1. one platinum atom incorporated on the molybdenum sublattice of tetragonal MoSi2 at 1.1 Å below the silicon-terminated (112) face: RPBE on rescaled rev-vdW-DF2 geometries (remark: the same calculation in rev-vdW-DF2 missed its lab check on pure metals) substitutional energy of Pt at the Mo site (μ_Pt and μ_Mo from the pure solids) 0.37 eV, segregation energy relative to the equivalent site 5.0 Å below the surface (negative if this site is favored) -0.95 eV
2. Nb_Ni in NiSi(111) (Ni/Si-terminated, site depth 0.3 Å), cell edges b₀ < a₀ < c₀, Nb sits off the site in the optimized structure: RPBE on rescaled rev-vdW-DF2 geometries (remark: the same calculation in rev-vdW-DF2 missed its lab check on pure metals) E_sub (Nb from Nb(s), Ni to FM Ni(s)) 0.77 eV, segregation energy relative to the equivalent site 4.0 Å below the surface (negative if this site is favored) -0.73 eV
3. single Pt-for-Ti substitution 4.5 Å deep in the Si-terminated C49-TiSi2(021) slab, axes a < c < b, Pt relaxes off the site: rev-vdW-DF2 (remark: this method missed its lab check on pure metals; the real surface would probably be partly covered by its own adatoms) substitutional energy of Pt at the Ti site (μ_Pt and μ_Ti from the pure solids) 2.41 eV
4. Ga-doped Mo(110) (one substitutional dopant, site 4.4 Å below the surface): RPBE on rescaled rev-vdW-DF2 geometries (remark: the same calculation in rev-vdW-DF2 missed its lab check on pure metals) substitutional impurity formation energy (μ_Ga set by gaseous GaH3 minus 3/2 H2, μ_Mo by bulk solid Mo) -1.21 eV